a slab model of the monoclinic HfO₂ (001) surface (P21/c, free-standing, 6 cation layers) (biaxially strained by -3%, no adsorbates) was studied in r2SCAN+rVV10 (remark: not checked against measurements), where its cation interlayer distance d_1,2, counted from the surface and averaged over the two sides of the slab equals 2.701 Å, its cation interlayer distance d_2,3, counted from the surface and averaged over the two sides of the slab equals 2.693 Å and its cation interlayer distance d_3,4, counted from the surface and averaged over the two sides of the slab equals 2.688 Å.
TiF₄* + H* → TiF₃* + HF* on γ-TiAl(110) (Al termination) was studied in r2SCAN+rVV10//rev-vdW-DF2 (remark: the same calculation in rev-vdW-DF2 missed its lab check; the slab's lower magnetic state isn't used; the top lies below the separated reactants or products), where its E_act vs. separately adsorbed reactants equals 2.86 eV.
Within HSE06 on r2SCAN geometries, an In atom (bonded to 5 O and 1 H; to 5 O without the defect; 1.96 Å from the defect) at interstitial H (charge -1; as H on metal; nearest metals In at 1.9 Å, In at 2.0 Å, Zn at 3.1 Å, Zn at 3.3 Å and Zn at 3.5 Å) in amorphous mixed oxide of indium, gallium and zinc in the atomic proportions 2:1:2 (remark: such values missed their lab check, which had only other elements; a learned potential made the glass; usually not the lowest form at this charge; includes a lasting rearrangement of the glass) is found to have a ¹¹⁵In C_Q of 194 MHz.
An O atom (bonded to 3 Ga; 2.85 Å from the defect) at an O vacancy holding one H (charge -1; as H on metal; the missing O was bonded to 3 Ga; nearest metals Ga at 1.6 Å, Ga at 1.9 Å, Ga at 2.4 Å, Ga at 3.2 Å and Ga at 3.5 Å) in amorphous Ga2O3 was studied in DFT (r2SCAN) (remark: such values missed their lab check; a learned potential made the glass; metals trap two of the electrons, and in HSE06 such forms are almost never as stable as charge +1), where its NQCC C_Q for ¹⁷O equals 5.39 MHz and its quadrupole asymmetry parameter η equals 0.54.
Within HSE06 on r2SCAN geometries, an In atom (with a share of the trapped electrons; neighbours O at 2.07, 2.13, 2.20 and 2.22 Å; nearest metal Ga at 2.99 Å; 1.97 Å from the defect) at an O vacancy (charge 0; the missing O was bonded to 3 In; nearest metals In at 1.8 Å, In at 2.0 Å, In at 2.0 Å, Ga at 3.2 Å and In at 3.6 Å) in non-crystalline In-Ga oxide of metal composition In:Ga = 1:1 (remark: such values missed their lab check, which had only other elements; a learned potential made the glass) is found to have a ¹¹⁵In C_Q of -221 MHz and a quadrupole asymmetry parameter η of 0.32.
hexagonal La-Zn compound LaZn₅ in P6/mmm (r2SCAN-optimized geometry) was studied in PBEsol + Boltzmann transport with a constant mean free path (remark: the same calculation in r2SCAN missed its lab check), where its low-field Hall coefficient R_0 for H ∥ a at T = 295 K equals -0.428 ×10⁻¹⁰ m³/C, its weak-field ordinary Hall constant at 295 K for a c-axis field (positive if hole-like) equals 6.59 ×10⁻¹⁰ m³/C and its direction-averaged initial slope dρ_H/dB of the ordinary Hall resistivity at 295 K (negative if electron-like) equals 1.91 ×10⁻¹⁰ m³/C.
Within r2SCAN+rVV10, polar orthorhombic (Pca21) HfO₂ with Y on 6.25% of the cation sites and compensating vacancies on 1.56% of the O sites, with the dopants filling adjacent cation planes in turn, normal to the polar phase's b axis (supercell of Hf₃₀Y₂O₆₃, σ_ij = 0 for all components) is found to have an effective coordination number (ECN) of Y of 6.4, a mean bond length around Y of 2.257 Å, an effective coordination number (ECN) of Hf of 6.7, a mean bond length around Hf of 2.129 Å, an effective coordination number (ECN) of O of 3.4 and a mean bond length around O of 2.132 Å.
Within rev-vdW-DF2, the reaction of adsorbed Ti(NH)I₃ to give adsorbed Ti(HI)NI₂ on a slab of TiN(100) terminated by N/Ti is found to have a nitrogen-hydrogen distance in the activated complex (bond being broken) of 2.25 Å, a transition-state I–H distance for the bond being formed of 1.66 Å, a magnitude of the imaginary frequency at the transition state in the rigid-slab approximation of 444 cm⁻¹, a q_Bader(ads) at the TS of -0.74 e and a ΔE_ZPE‡ for the forward reaction of -0.13 eV.
Within HSE06 on r2SCAN geometries, a Zn atom (bonded to 4 O; 3.52 Å from the defect) at interstitial H (charge +1; as a hydroxyl; nearest metals In at 2.6 Å, Ga at 2.6 Å, In at 3.0 Å, Ga at 3.0 Å and Zn at 3.5 Å) in amorphous InGaZnO4 of low density (5.53 g/cm³) (remark: such values missed their lab check; a learned potential made the glass; includes a lasting rearrangement of the glass) is found to have a C_Q (e²qQ/h) of ⁶⁷Zn of -21.9 MHz.
antipolar orthorhombic (Pbca) ZrO2 with Y on 12.5% of the cation sites, Ti on 6.25% of the cation sites and compensating vacancies on 3.12% of the O sites (stress-free, one quasi-random Zr26Y4Ti2O62 cell) was studied in r2SCAN+rVV10 (remark: not checked against measurements), where its smallest of the three pseudocubic lattice parameters equals 5.066 Å, its pseudocubic lattice parameter b_pc, with a_pc ≤ b_pc ≤ c_pc equals 5.126 Å and its long-axis lattice parameter of the pseudocubic cell equals 5.261 Å.
Within r2SCAN+rVV10, wurtzite GaN with Be on 25% of the cation sites and Hf on 25% of the cation sites (stress-free, one quasi-random Ga24Be12Hf12N48 cell) (remark: not checked against measurements) is found to have a lattice constant a of 3.224 Å and a lattice constant c of 4.986 Å.
gaseous Co(CO)2(NO) (name: dicarbonyl(nitrosyl)cobalt) was studied in ωB97M-V//ωB97X-D3(BJ) (remark: spin-contaminated; not a one-electron transition, so may not be a spectrum's first strong band), where its Co 3d character of the vertically ionized orbital equals 93 %, its Co 4s character of the vertically ionized orbital equals 5 % and its RMS radius of the orbital vacated by vertical ionization equals 0.8 Å.